Calculated properties

formula, symmetry, method, remark, formation enthalpy [eV per atom]
SnPbSeTe, "I-4m2, no. 119", PBE, doubtful: it includes the strain energy of another functional's geometry, -0.36
Ta2VN3, "P-62m, no. 189", LDA, doubtful: it includes the strain energy of another functional's geometry, -1.52